Calculated properties

the CsSb2F7 (3 1 -1) surface (C2/c) was studied in DFT (r2SCAN), where its surface formation energy equals 0.19 J/m2.
Within DFT (r2SCAN), the CaLa8Ir4 (1 0 0) surface (C2/m) is found to have a surface formation energy of 0.62 J/m2.
Within DFT (r2SCAN), the CuBe2GaTe4 (1 0 2) surface (I-42m) is found to have a surface formation energy of 0.41 J/m2.
Within DFT (r2SCAN), the Gd3Pd6Ga2 (1 1 0) surface (Im-3m) is found to have a surface formation energy of 1.28 J/m2.
the double perovskite Sr2ZnMoO6 (1 1 0) surface (I4/m) was studied in r2SCAN+rVV10, where its surface formation energy equals 1.28 J/m2.
the Tl3PbBi (2 0 -1) surface (C2/m) was studied in r2SCAN+rVV10, where its surface formation energy equals 0.43 J/m2.
Within r2SCAN+rVV10, the TbBiO2Cl2 (1 0 2) surface (P4mm) is found to have a surface formation energy of 0.84 J/m2.
Within DFT-PBEsol, the (013) surface of La3CuSn2 (Pnma) is found to have a surface formation energy of 0.87 J/m2.
the Sc2CoIr5B2 (3 1 1) surface (P4/mbm) (no spin) was studied in DFT (r2SCAN), where its surface formation energy equals 2.20 J/m2.
the FeCoP (1 1 2) surface (Pnma) was studied in DFT (r2SCAN), where its surface formation energy equals 1.68 J/m2.
Within DFT (r2SCAN), the (101) surface of Nb2OsB2 (P4/mnc) is found to have a surface formation energy of 2.72 J/m2.
the Ag2CdSnSeS3 (2 3 0) surface (Pc) was studied in DFT (r2SCAN), where its surface formation energy equals 0.34 J/m2.
Within DFT (r2SCAN), the low-temperature Mn4Al11 (0 1 -1) surface is found to have a surface formation energy of 1.51 J/m2.
Within DFT (r2SCAN), the (100) surface of SrCaSn (Pnma) is found to have a surface formation energy of 0.64 J/m2.
Within DFT-PBEsol, the Sc6TcPd5 (1 3 2) surface (Cmmm) is found to have a surface formation energy of 1.51 J/m2.
the Ca7SnTa12O38 (12-32) surface (R3) was studied in DFT (r2SCAN), where its surface formation energy equals 0.89 J/m2.
Within r2SCAN+rVV10, the In2(CN2)3 (11-20) surface (R-3c) is found to have a surface formation energy of 0.72 J/m2.
the Ga2GeO5 (1 0 0) surface (Cmcm) was studied in DFT (r2SCAN), where its surface formation energy equals 1.02 J/m2.
the Sc6Se2S (0 0 1) surface (P2_1/c) was studied in DFT (r2SCAN), where its surface formation energy equals 1.09 J/m2.
Within DFT (r2SCAN), the Fe3Al2Ge (10-13) surface (P6_3/mmc) is found to have a surface formation energy of 1.70 J/m2.
Within r2SCAN+U, the Li3Ni5O10 (1 0 -3) surface (P1) (remark: may be polar) is found to have a surface formation energy of 0.89 J/m2.
Within r2SCAN+rVV10, the AgCd2InS4 (1 0 0) surface (Pmn2_1) is found to have a surface formation energy of 0.55 J/m2.
Within DFT (r2SCAN), the LaCuAl3 (1 1 0) surface (I4mm) is found to have a surface formation energy of 1.40 J/m2.
the SmNb2N4 (1 0 0) surface (Pnma) was studied in DFT (r2SCAN), where its surface formation energy equals 1.53 J/m2.